DFT results

Al2PAs (R3m), -3% biaxial strain in the (0001) plane; LDA; harmonic average of the effective mass of holes over crystal directions 0.305 m0
ordered AgCl$_{0.8}$Br$_{0.2}$ (C2/m); GFN1-xTB (tight binding) (remark: doubtful); harmonic average of the effective mass of holes over crystal directions 0.874 m0
Ta2O5 (Pbam); mBJ (remark: doubtful); harmonic average of the effective mass of holes over crystal directions 5.438 m0
cubic perovskite potassium zinc fluoride, -2.25% uniaxial strain along [001]; PBEsol (remark: doubtful); harmonic average of the effective mass of holes over crystal directions 1.080 m0; stress along the uniaxial loading direction (positive for tension) -2.850 GPa
SnSi5C6 (R3); GFN1-xTB (tight binding); harmonic average of the effective mass of holes over crystal directions 1.037 m0; G$_{VRH}$ 119.1 GPa; Hill-averaged Young's modulus 296.2 GPa; stiffness matrix element C11 366.8 GPa; stiffness matrix element C12 121.2 GPa
LiMnPO4 (Pnma), +1.2% biaxial strain in the (001) plane; PBE; harmonic average of the effective mass of holes over crystal directions 3.051 m0; highest spin magnetic moment among all atomic sites 4.531 Bohr magnetons; energy difference ΔE with respect to the unstrained lattice 1.446 meV atom⁻¹; average in-plane normal stress (+ tensile, − compressive) 2.113 GPa; vs lab value: unstrained LiMnPO4 (olivine, Pnma): ordered moment 5.2 μB (for Mn, neutron diffraction)
CsRbGe2Cl6 (Pm), -1.6% uniaxial strain along [100]; revPBE+D3(BJ) (remark: doubtful); harmonic average of the effective mass of holes over crystal directions 1.971 m0
Pb$_3$Hg$_3$S$_3$TeSe$_2$ (P31m); PBEsol; harmonic average of the effective mass of holes over crystal directions 0.590 m0
ordered Ba$_{0.5}$Sr$_{0.5}$HfO$_3$ (P4/mmm), -1% uniaxial strain along [001]; PBEsol (remark: doubtful); harmonic average of the effective mass of holes over crystal directions 1.212 m0
27R-silicon carbide (R3m), +3% biaxial strain in the (0001) plane, other dimensions held; LDA; harmonic average of the effective mass of holes over crystal directions 0.539 m0; vs lab value: unstrained SiC (α, P63mc): hole mass 1 m_e (weighted average)
ordered In$_{1.5}$Ga$_{0.5}$O$_3$ (R3), +3% shear strain between [11-20] and [0001]; LDA (remark: doubtful); harmonic average of the effective mass of holes over crystal directions 1.579 m0
Ba$_2$ScTaO$_6$ (P4/mmm); PBE (remark: doubtful); harmonic average of the effective mass of holes over crystal directions 1.667 m0
ordered Sn$_{0.25}$Ge$_{0.25}$Si$_{0.5}$O$_2$ (Pm); PBE+D3(BJ); harmonic average of the effective mass of holes over crystal directions 1.531 m0
Lu$_4$Ti$_3$O$_{12}$ (R$\bar{3}$), -3% biaxial strain in the (0001) plane, other dimensions held; r2SCAN (remark: doubtful); harmonic average of the effective mass of holes over crystal directions 1.700 m0
Ga$_2$Al$_2$GeO$_8$ (Cm); PBE (remark: doubtful); harmonic average of the effective mass of holes over crystal directions 3.676 m0
La$_2$ScAlO$_6$ (R$\bar{3}$), -0.8% biaxial strain in the (0001) plane; PBEsol (remark: doubtful); harmonic average of the effective mass of holes over crystal directions 1.032 m0